Within BEEF-vdW, tetragonal TiCoGa$_4$Al intermetallic (P4/mmm) is found to have a net magnetic moment of 0.00 μB per atom.
Within DFT-r2SCAN, triclinic RbMg$_6$(BF$_4$)F$_{12}$ (P-1) is found to have a formation energy of -3.65 eV per atom.
Within DFT-HSE06, Li5Ba6Cu5CdGe4Si2S24 (P1) is found to have a calculated least direct gap of 2.79 eV.
orthorhombic TaW$_3$ intermetallic (Cmcm) was studied in DFT-r2SCAN, where its density equals 18.64 g/cm³, its energy above competing phases equals 8 meV/atom, its cohesive energy equals 8.05 eV/atom and its states at Fermi level equals 0.33 per eV per atom.
Within DFT-r2SCAN, orthorhombic LaHoSiO$_4$Te (Pbcm) (remark: 4f moments left out) is found to have a net magnetic moment of 0.00 μB per atom.
Within DFT-r2SCAN, the (0001) surface of corundum-type Mg$_4$Ta$_2$O$_9$ is found to have an ionization potential of 5.65 eV.
orthorhombic zirconium titanium nitride ZrTi$_2$N (Cmmm) was studied in DFT-r2SCAN, where its shear modulus equals 96 GPa and its Young's modulus equals 238 GPa.
Within DFT-r2SCAN, the (210) surface of cubic Gd$_2$Sn$_2$O$_7$ (gadolinium stannate) (Fd-3m) is found to have a surface energy of 1.92 J/m².
orthorhombic cadmium iron oxide Cd$_5$Fe$_6$O$_{14}$ (Cmc2$_1$) was studied in DFT-r2SCAN, where its bulk modulus equals 84 GPa.
Within DFT-r2SCAN, orthorhombic CuSbS (Pnma) is found to have a shear modulus of 27 GPa and a Young's modulus of 70 GPa.
Within DFT-HSE06, orthorhombic aluminum tungsten telluride AlW$_3$Te$_6$ (Imm2) is found to have a calculated band gap of 1.25 eV.
BaAgInSe3 (Cmcm) was studied in r2SCAN+rVV10, where its formation energy equals -1.08 eV per atom.
The (023) surface of orthorhombic GaGe$_2$Si$_{15}$Te$_2$ (Cmc2$_1$) was studied in r2SCAN+D4 (remark: may be polar), where its surface energy equals 1.40 J/m².
Within DFT-r2SCAN, tetragonal YPt$_4$Au$_4$ intermetallic (I4/mmm) is found to have a density of 17.78 g/cm³, an energy above competing phases of 141 meV/atom, a cohesive energy of 4.88 eV/atom and a states at Fermi level of 0.34 per eV per atom.
As measured, Ta2O5 (phase not stated) has a shear modulus of 58 GPa (effective C44 of textured sputtered film, surface acoustic waves) and a Young's modulus of 140 GPa (deposited film). orthorhombic Ta$_2$O$_5$ (tantala) (Imma) was studied in r2SCAN+rVV10, where its shear modulus equals 37 GPa and its Young's modulus equals 99 GPa.
Within r2SCAN+rVV10, Ba4LaAsS4 (I4/m) is found to have a net magnetic moment of 0.00 μB per atom.
Within DFT-r2SCAN, Ca4Y4Mn3SnNb4O24 (P1) is found to have a shear modulus of 49 GPa and a Young's modulus of 132 GPa.
Within B3LYP, rhombohedral calcium mercury tin oxide Ca$_{16}$HgSn$_{15}$O$_{48}$ (R3) is found to have a calculated band gap with spin-orbit coupling of 2.29 eV, a density of 5.11 g/cm³ and an energy above competing phases of 34 meV/atom.
Within DFT-r2SCAN, tetragonal yttrium scandium cadmium nitride YSc$_2$CdN (P4/mmm) is found to have a calculated band gap of 0.00 eV.
Within DFT-r2SCAN, tetragonal nickel aluminum silicide Ni$_3$Al$_2$Si$_3$ (P4/nmm) is found to have a net magnetic moment of 0.00 μB per atom.
Sc6Co8Ni8Si7 (Fm-3m) was studied in DFT-r2SCAN, where its volume equals 12.7 Å³ per atom.
monoclinic LiGaAl$_2$O$_2$N$_2$ (P2$_1$) was studied in DFT-HSE06, where its calculated band gap equals 4.80 eV.
Ga19SbAs20 (I-4) was studied in r2SCANh, where its formation energy equals -0.41 eV per atom.
half-Heusler titanium cobalt antimonide was studied in DFT-PBEsol, where its bulk modulus equals 157 GPa.
The (10-14) surface of rhombohedral titanium vanadium nitride TiVN$_2$ (R-3m) was studied in DFT-r2SCAN, where its surface energy equals 1.23 J/m².
Within r2SCAN+rVV10, orthorhombic rubidium gadolinium zinc selenide RbGdZnSe$_3$ (Cmcm) is found to have a volume of 28.4 Å³ per atom.
trigonal Y$_4$Cu$_{33}$ intermetallic (P-3m1) was studied in DFT-r2SCAN, where its density equals 8.21 g/cm³, its energy above competing phases equals 19 meV/atom, its cohesive energy equals 4.02 eV/atom and its states at Fermi level equals 0.43 per eV per atom.
The (21-30) surface of hexagonal Al$_4$SiC$_4$ (P6$_3$mc) was studied in DFT-r2SCAN, where its surface energy equals 1.74 J/m².
Within r2SCAN+rVV10, the (001) surface of monoclinic nickel silicide NiSi$_3$ (P2$_1$/m) (no spin) is found to have a surface energy of 1.11 J/m².
Within DFT (LDA), Heusler ScAu$_2$Al is found to have a net magnetic moment of 0.00 μB per atom.
Within r2SCAN+rVV10, HgZn3O4 (P21) is found to have a density of 7.40 g/cm³, an energy above competing phases of 58 meV/atom and a cohesive energy of 3.43 eV/atom.
rhombohedral K$_3$Y$_2$Zr$_4$Co$_4$Bi$_5$Se$_2$ (R3m) was studied in r2SCAN+rVV10, where its density equals 6.36 g/cm³, its energy above competing phases equals 90 meV/atom, its cohesive energy equals 4.42 eV/atom and its states at Fermi level equals 0.18 per eV per atom.